Simulation summary

HSE06 on r2SCAN geometries run on a-In-Zn-O (cation ratio In:Zn = 1:1), Zn atom (neighbours O at 1.95, 2.02 and 2.02 Å; H at 1.60 Å; nearest metal Zn at 2.77 Å; 1.6 Å from the defect) at an O vacancy holding one H (charge +1; as H on metal; the missing O was bonded to 1 In and 2 Zn; nearest metals Zn at 1.8 Å, Zn at 1.9 Å, In at 2.4 Å, In at 3.4 Å and Zn at 3.5 Å) (remark: such values missed their lab check; a learned potential made the glass) finished: quadrupole coupling C_Q of ⁶⁷Zn = -18.2 MHz, field-gradient asymmetry η = 0.14
DFT (r2SCAN) run on one excess Zn atom in hydrogenated a-Si with 10% H, q = +2, average of the lowest-energy sites of the cells (remark: a learned potential made the glass; charge or spin leaves the guest in some cells) finished: net spin moment = 0.0 μB
DD-r2SCAN run on HfZrO₄ (Pc), La substituting for Hf, μ_tot(q = +1) = 2 μB, μ_tot(q = 0) = 1 μB (remark: the same atoms are lower as another defect; from an extrapolated curve; such values missed their lab check) finished: relaxation energy (charge +1, from the geometry of charge 0) = 1.16 eV, Huang Rhys factor (charge +1, from the geometry of charge 0) = 36
PBEsol on HSE06 geometries run on A-La₂O₃, vacancy-N pair (V_La–N_O), charge -3, spin 1/2, on the O site with 6 La at a mean 2.73 Å, about C1 symmetry, nucleus: O with 4 La at 2.36 to 2.44 Å, 4.72 Å from the atom with the most spin finished: isotropic ¹⁷O hyperfine coupling a = -8.98 MHz, axial ¹⁷O hyperfine coupling b (A∥ = a + 2b) = -5.23 MHz, quadrupole coupling eQVzz/h of ¹⁷O = -0.26 MHz, net spin on the atom (in its Voronoi cell) = 0.034 electrons
LAK on r2SCAN geometries run on a-InGaZnO (In:Ga:Zn = 4:1:1), In atom (bonded to 6 O; 3.82 Å from the defect) at an O vacancy (charge +2; the missing O was bonded to 2 In, 1 Ga and 1 Zn; nearest metals Zn at 2.2 Å, Ga at 2.3 Å, In at 2.5 Å, In at 2.5 Å and Ga at 3.2 Å) (remark: such values missed their lab check, which had only other elements; a learned potential made the glass; includes a lasting rearrangement of the glass) finished: quadrupole coupling C_Q of ¹¹⁵In = 149 MHz
r2SCAN molecular dynamics run on H/Si(111) (initially one H atop each surface Si) with 2.6 × 10¹⁴ cm⁻² of the H replaced by I, recoil ejection of SiI from the surface, SiI with 3 Si-Si bonds to the surface given a translational kick straight out along the normal, its Si starting 2.48 Å under the highest atom, in a 1.15 nm² cell at 0 K (remark: not checked against measurements; it's so stretched that it may come apart) finished: outward kinetic energy left to the SiI once it has escaped (estimated after a recoil of 30.77 eV) = 19.76 eV
DFT (r2SCAN) run on α-quartz GeO₂, P-N pair (P_Ge–N_O), charge 0, C1 symmetry, local vibrational mode: the 4th highest of 7, in a phonon gap (remark: its lab check passed, but had no case like this) finished: isotope shift of the harmonic wavenumber (¹⁵N in place of ¹⁴N at the defect's N) = -0.9 cm-1
DFT (r2SCAN) run on β-Ga₂O₃, vacancy-S pair (V_Ga–S_O), 4 O around the Ga site (mean 1.84 Å) and 3 Ga around the O site (mean 1.91 Å), M = 1 μ_B for charge -2, 0 μ_B for charge -3 (remark: one charge is never the lowest (negative U)) finished: mass-weighted displacement ΔQ between the charge states (-2/-3) = 2.47 amu^½ Å, largest displacement of an atom between the charge states (-2/-3) = 0.22 Å
a mean-field microkinetic model on rev-vdW-DF2 (worse than guessing on published processes) run on thermal ALD of ScSi on Sc/Si-terminated ScSi(010) (axes c < a < b) from Sc(acac)3, then Si3H8, doses: 10 Pa for 2 s then 100 Pa for 10 s, with 5 s purges, acac: acetylacetonate (remark: this model missed its lab check; the model has no silicide that is richer in Si; the precursor already loosens a ligand as it lands; the model has no sink for the precursor's carbon, so any that stays limits growth; no growth of ScSi, with solid C favoured; that may be false, as this functional puts deposition too far uphill) finished: net Sc growth per cycle (300 °C) = 0.00 atoms/nm²
r2SCAN with semicore states run on a-InGaZnO (In:Ga:Zn = 1:4:1), O atom (bonded to 3 Ga at 1.82 to 1.97 Å), pristine, quenched model 5 (remark: such values missed their lab check; a learned potential made the glass) finished: quadrupole coupling C_Q of ¹⁷O = 5.72 MHz
DFT (r2SCAN) run on Re at the coincidence interface of Cu(111) with bcc Ta(110), one solute atom per 0.78 nm², with Ta strained 3.1% and -2.7% to fit a 14:10 surface-cell match at 10.2° rotation (remark: not checked against measurements; an idealized interface, with no sites tried inside the Ta; the conductor would break within itself first) finished: free-surface segregation energy from a substitutional site in bulk Cu (negative if bound) (solute on the Ta fracture surface) = -1.03 eV
LAK on r2SCAN geometries run on a-InGaZnO (In:Ga:Zn = 2:3:1), O atom (of those within 4 Å) whose 1s level changes most at an O vacancy holding one H (charge +1) (remark: such values missed their lab check; a learned potential made the glass; some sites include a lasting rearrangement of the glass) finished: size of the quadrupole coupling C_Q of ¹⁷O (mean over the 3 sites where it's bonded to 2 In and 2 Ga) = 2.66 MHz, size of the quadrupole coupling C_Q of ¹⁷O (mean over the 5 sites where it's bonded to 1 In and 2 Ga) = 5.38 MHz, size of the quadrupole coupling C_Q of ¹⁷O (mean over the 4 sites where it's bonded to 1 In, 1 Ga and 1 Zn) = 4.54 MHz
DFT (r2SCAN) run on oxygen vacancy with added hydrogen near the interface between GeO₂ and (001) germanium, in the amorphous GeO₂, 0.4 Å away from interface 1 (remark: one site in one model; not checked against measurements) finished: binding energy (positive if bound) relative to interstitial H 5.0 Å into the amorphous GeO2 (Fermi level at the VBM of Ge) = 0.36 eV
RPBE run on diffusion of the Ni vacancy along the coincidence interface of Si-terminated NiSi2(111) with Ta-terminated WC-type TaN(0001), 7:12 coincidence cell, rotation angle 10.9°, TaN strained by -1% and -1% (remark: the same calculation in r2SCAN missed its lab check; an idealized interface) finished: migration barrier (along [-101]) = 1.15 eV, migration barrier (along [1-21]) = 1.15 eV, migration barrier in the easiest direction minus the bulk's = -0.69 eV, migration barrier in the easiest direction minus the bulk's, plus the segregation energy = -1.15 eV
r2SCAN+rVV10 run on a 6-atom In cluster on bare TiC(100), lowest heaped or upright form finished: shortest In-In distance within the cluster = 2.99 Å, shortest distance to a surface C atom = 2.29 Å, net Bader charge on the cluster = 0.92 e, net Hirshfeld spin moment on the cluster = 0.0 μB, adhesion energy against the free cluster frozen in this shape (positive if bound) = 7.62 eV
DFT (r2SCAN) run on H diffusion along the coincidence interface of Rh(111) with N-terminated WC-type TaN(0001), matched at 16:13 surface cells, rotated by 13.9°, TaN strained by 1.5% and 1.5% (remark: this method missed its lab check; an idealized interface) finished: segregation energy from its most stable site in bulk Rh (negative if bound) = -0.19 eV
r2SCAN with HSE06 band edges run on InAl₃P₄ (P4̄3m), O substituting for P, ordered alloy (remark: this method missed its lab check on levels) finished: zero phonon line (hole capture at charge -1) = 1.39 eV, relaxation energy (hole capture at charge -1) = 0.59 eV, mean phonon energy (hole capture at charge -1) = 28 meV, lower bound on the Huang Rhys factor (hole capture at charge -1) = 20.7, classical barrier to nonradiative capture (hole capture at charge -1) = 0.27 eV, emission width at 300 K (hole capture at charge -1) = 0.43 eV
optB88-vdW on rev-vdW-DF2 geometries run on Ag(111) (clean surface), ordered monolayer of the sulfonic acid C6H6O3S (R-SO3H → RSO3* + ½ H2, R = phenyl), coverage 3.47 molecules nm⁻², 1 per surface cell (remark: this kind of calculation missed its lab check; such changes were mostly too negative; noisy by about 0.05 eV) finished: change in work function on coating = -1.10 eV
DFT (r2SCAN) run on Re (P6₃/mmc), freestanding NW (wire axis ∥ [0001], D = 0.74 nm), 13-atom repeat unit (remark: this method missed its lab check on elements' work functions; magnetic here, unlike the bulk, perhaps spuriously) finished: work function = 4.43 eV
r2SCAN+rVV10 run on bare TiN(100), surface Ti atom (bonded to 5 N, and to Si of the adsorbate; 0.1 Å below the adsorbate-free surface's top heavy atom) beside reacted SiBr4 (split into Br3Si (on Ti) and Br (on Ti)), coverage 0.86 per nm² (remark: other products may be lower) finished: shortest bond length Ti-N = 2.09 Å, longest bond length Ti-N = 2.15 Å, bond length Ti-Si (to the adsorbate) = 2.68 Å
hybrid DFT (HSE06) run on Zn2SnO4 (P4122), Li on Zn's site, on the 4a site with 6 O neighbours at a mean 2.12 Å (remark: not checked against measurements) finished: highest stable charge = 1 e, lowest stable charge = -1 e
RPBE//rev-vdW-DF2 run on C6H8 (1,3-cyclohexadiene) adsorbed on Mo(110) precovered by 2.9 (CH₃)₃CN per nm², 1.75 nm² cell, chd: 1,3-cyclohexadiene (remark: the same calculation in rev-vdW-DF2 missed its lab check on clean surfaces; the clean surface's cell may differ in width) finished: change in adsorption energy from the clean surface (positive if weaker) = 2.33 eV
DFT (r2SCAN) run on a-InGaZnO (In:Ga:Zn = 10:1:1), O atom (bonded to 3 In and 1 Zn; 3.40 Å from the defect) at an O vacancy holding one H (charge +1; as H on metal; the missing O was bonded to 3 In and 1 Zn; nearest metals In at 2.2 Å, In at 2.3 Å, Zn at 2.7 Å, In at 2.7 Å and Zn at 3.6 Å) (remark: not checked against measurements; a learned potential made the glass; without the cell's charged background, about 0.2 eV higher per unit of positive charge; with the core hole its sign may differ) finished: initial-state O 1s binding-energy shift (relative to its element's mean in the defect-free film) = 0.69 eV, initial-state O 1s binding-energy shift (relative to the same atom without the defect) = 0.19 eV
DFT (r2SCAN) run on Ti₂AlN (P6₃/mmc), B interstitial, energetically preferred site, B with 3 Al and 6 Ti neighbors, B₂H₆ as the B source, H₂ released (remark: not checked against measurements) finished: solution energy (without zero-point energy) = 0.93 eV, solution energy (with zero-point energy) = 0.57 eV